formula & symmetry & case & method & longest distance from Nb to its first shell of neighbours [Å] & strain normal to the (100) plane [%] \\
\hline
N4NbTi2V & C2/m, monoclinic & under biaxial strain of -0.8% in the (100) plane & DFT-r2SCAN & 2.164 & 0.673 \\